Computed values

According to DFT (r2SCAN), Ca3Ba3S5 (C2/m) (superlattice with 2/2 periodicity) has an average distance between Ca and its 5 nearest neighbours of 2.912 Å and an average distance between Ba and its 5 nearest neighbours of 3.145 Å.